Simulation summary

Q: What does r2SCAN give for ErSb in contact with AlGaSb2(001)?
A: The interface energy is 0.52 J/m².

Task: estimate the r²SCAN with HSE06 band edges result for NbCo2 on GaSb(110) (remark: this method failed its lab check).
Answer: electron barrier 0.33 eV and hole barrier 0.20 eV

Q: What does r²SCAN with HSE06 band edges give for Pt in contact with InAs(001) (remark: this method failed a lab check: a barrier's change between two contacts on one III–V crystal; this method failed a lab check: a barrier's change between two nitrides or other such compounds on Si or Ge)?
A: The electron barrier is -0.35 eV and the hole barrier is 0.60 eV.

Task: estimate the r2SCAN result for V2AlC in contact with β-Ga2O3(-201).
Answer: interface energy -1.75 J/m²

Q: What does r²SCAN+rVV10 give for tetragonal Mo5Si3(110)/rhombohedral MgAl2Se4(0001) (remark: this method failed a lab check: work of separation)?
A: The work of separation is 0.62 J/m².

Q: What does r²SCAN+rVV10 with HSE06 band edges give for a cubic HfIr3(100) contact on tetragonal ZrO2(001) (remark: this method failed a lab check: a barrier's change between two metals on one substrate)?
A: The electron barrier is 0.96 eV and the hole barrier is 4.73 eV.

Task: estimate the r²SCAN+rVV10 result for tetragonal YSi2(001)/hexagonal MoSe2(0001).
Answer: shortest distance across 3.06 Å and interface dipole 0.07 eV

Task: estimate the HSE06 + spin-orbit coupling result for the CdS1−xSex (x = 0.375)/ZnS1−xTex (x = 0.6875) heterojunction, pseudomorphic on InP(001).
Answer: electron barrier from the first layer into the second 0.954 eV, hole barrier from the first layer into the second -0.937 eV, theoretical first layer's gap 1.736 eV and theoretical second layer's gap 1.752 eV